cubic Cs2LiSbBr6 (Fm-3m) / SCAN+rVV10 / volume 33.2 Å³/atom
HfZr5N6 (P-6m2) / DFT-PBEsol (remark: without LO-TO splitting) / highest zone-center phonon frequency 647 cm-1